DD-PBE0 on HSE06 geometries gives F on O's site next to interstitial H in monoclinic HfO2 in P21/c (charge +1, spin 1/2, on the O site with 3 Hf at a mean 2.08 Å, about C1 symmetry, nucleus: F with 3 Hf at 2.15 to 2.26 Å and 1 O at 2.47 Å, part of the defect, 3.9 Å from the atom with the most spin) (remark: this charge is never the stable one) an a_iso(¹⁹F) of -0.32 MHz, an axial component b of the fluorine-19 hyperfine interaction (A∥ = a_iso + 2b) of 0.69 MHz and a ∫(ρ↑ − ρ↓) dV over the atom's Voronoi cell of 0.001 electrons. DD-PBE0 on HSE06 geometries gives Al on Si's site next to interstitial F in alpha-quartz SiO2 in P3221 (charge -1, spin 1/2, about C1 symmetry, nucleus: F with 1 Si at 1.75 Å and 1 O at 1.99 Å, part of the defect, 1.99 Å from the atom with the most spin) an a_iso(¹⁹F) of 389 MHz, an axial component b of the fluorine-19 hyperfine interaction (A∥ = a_iso + 2b) of 432 MHz and a ∫(ρ↑ − ρ↓) dV over the atom's Voronoi cell of 0.206 electrons. HSE06 gives an oxygen–fluorine defect pair (O_C–Fᵢ) in 4H-carborundum (4H polytype, charge 0, spin 1/2, on the quasi-cubic site of C, about Cs symmetry, nucleus: F with 2 Si at 1.67 to 1.98 Å, part of the defect, 1.98 Å from the atom with the most spin) (remark: in a test radical the isotropic part was over 25% off the all-electron value) an a_iso(¹⁹F) of 493 MHz and an axial component b of the fluorine-19 hyperfine interaction (A∥ = a_iso + 2b) of 8.36 MHz. HSE06 gives a fluorine–lithium defect pair (FO–LiZn) in indium gallium zinc oxide (InGaZnO₄) in #10 (Ga and Zn ordered in rows, charge +2, spin 1, on the O site with 3 In and 1 Zn at a mean 2.12 Å, about C1 symmetry, nucleus: F with 1 Li at 2.04 Å and 3 In at 2.29 to 2.33 Å, part of the defect, 2.79 Å from the atom with the most spin) (remark: in a test radical the isotropic part was over 25% off the all-electron value) an a_iso(¹⁹F) of -0.04 MHz and an axial component b of the fluorine-19 hyperfine interaction (A∥ = a_iso + 2b) of -5.55 MHz. PBEsol on HSE06 geometries gives a fluorine dopant on an oxygen site (FO) in theta-aluminium oxide (charge 0, spin 1/2, on the O site with 3 Al at a mean 1.79 Å, about Cs symmetry, nucleus: F with 3 Al at 1.81 to 1.98 Å, part of the defect, 1.97 Å from the atom with the most spin) (remark: this charge is never the stable one; in a test radical the isotropic part was over 25% off the all-electron value) an a_iso(¹⁹F) of 1701 MHz and an axial component b of the fluorine-19 hyperfine interaction (A∥ = a_iso + 2b) of 103 MHz.